Calculated properties

formula; symmetry; theory; net magnetic moment μ [μB/atom]
PtMn; P4/mmm, No. 123; revPBE; 0.00
ordered Ba0.5Sr0.5RuO3; Fm-3m, No. 225; LDA; 0.21